| Compound | Space group | System | Functional | Result |
|---|---|---|---|---|
| Te6 Zr5 | P-3m1, #164 | hafnium on the zirconium site (HfZr) (site 4 of 4), substituted fraction x = 1/15 | SOGGA | density of states N(E) averaged over approximately EF ± 0.4 eV 0.570 states/eV per atom |
| Ag1 C1 N1 S1 | Pnnm, #58 | copper on the silver site (CuAg), substituted fraction x = 1/8 | PET-OMat-S (machine-learned potential) | energy of substitution -0.1 eV |
| MoVS3Se | Pm | sheet, 2 layers | r²SCAN+D3(BJ) | mean nearest-neighbour distance 2.376 Å; vertical distance between the top and bottom atoms 9.292 Å; average layer spacing d_avg 6.034 Å |
| Re3 S4 Ta1 Te4 | R3m, #160 | antimony on the sulfur site (SbS) (next to 3 Re), substituted fraction x = 1/16 | DFT (PBEsol) | energy of substitution 1.8 eV |